Computed values

Task: estimate the r2SCAN+rVV10 result for an N atom (bonded to 2 H and C, and to Ti of the surface) of intact adsorbed MeNH2 on bare TiN (100) substrate (at a coverage of 0.86/nm²).
Answer: bond length N-H 1.02 Å, bond length N-C 1.47 Å, bond length N-Ti (to the surface) 2.28 Å and height above the adsorbate-free surface's top heavy atom 2.2 Å